1. rhombohedral MgMnO3 (space group No. 148): r²SCAN+U incompressibility 182 GPa
2. tetragonal Mn2Ni2RhBi4 (space group No. 84): r²SCAN magnetization M 1.00 μB per atom
3. triclinic Cs2PbTe2 (space group No. 2): r²SCAN ρ 4.49 g/cc, energy relative to competing phases 39 meV per atom, cohesive energy 2.69 eV/atom
4. hexagonal Sr5Pt9P7 (space group No. 174): r²SCAN+rVV10 mean atomic volume 18.4 Å³/atom
5. trigonal Tm2O2(CN2) (space group No. 164): G₀W₀@r²SCAN (remark: 4f levels left out) theoretical G0W0 band gap 6.10 eV
6. trigonal BaSr4O5 (space group No. 164): r²SCAN magnetization M 0.00 μB per atom
7. orthorhombic Y4Sb3Te (space group No. 47): r²SCAN+rVV10 mean atomic volume 29.4 Å³/atom
8. tetragonal Fe3Pt(104) surface (space group No. 123), slab: large: RPBE hydrogen adsorption energy calculated with the RPBE functional -0.57 eV, nitrogen adsorption energy calculated with the RPBE functional -0.58 eV, ΔE_H* − ΔE_N* (RPBE) 0.01 eV
9. tetragonal Ge2MoO6 (space group No. 136): r²SCAN+U E_form -1.93 eV/atom
10. rhombohedral Zn2Mo3O8(0001) surface (space group No. 166): r²SCAN E_surf 0.66 J/m2
11. tetragonal NaAlGeO4 (space group No. 82): r²SCAN magnetization M 0.00 μB per atom
12. tetragonal LaCo2Ge2 (space group No. 139): r²SCAN E_form -0.54 eV/atom
13. monoclinic Ca2Zr3O8 (space group No. 12): HSE theoretical energy gap 4.55 eV
14. Ag3As (space group Pmmn), (101) surface, slab: large: RPBE sulfur adsorption energy calculated with the RPBE functional 0.31 eV
15. ZnGa2SiP4 (space group I-42m), (101) surface: r²SCAN E_surf 1.17 J/m2
16. tetragonal Ca2SnTe3 (space group No. 139), neutral calcium-site vacancy: r²SCAN vacancy-induced change in total magnetic moment 0.00 μB